r2SCAN+rVV10 predicts that the W/o-Hf<sub>0.5</sub>Zr<sub>0.5</sub>O<sub>2</sub>/W stack in short circuit ((001)-oriented Pca2_1 film, (110)-oriented metal) (8 cation planes thick, ordered alloy, bcc W strained to fit the film, abrupt single-domain model, polarization counted from cubic fluorite, with 1/2 O removed and 1/2 F added for each outermost cation at its top interface, polarized away from the top interface, at the interface that the polarization points away from) (remark: not checked against measurements) has an O(film)–W(electrode) contacts per unit interface area of 7.6 per nm², a shortest O(film)–W(electrode) distance of 2.13 Å, an avg. contact length, film O to electrode W of 2.17 Å, a F(film)–W(electrode) contacts per unit interface area of 5.0 per nm², a shortest F(film)–W(electrode) distance of 2.17 Å and an avg. contact length, film F to electrode W of 2.19 Å.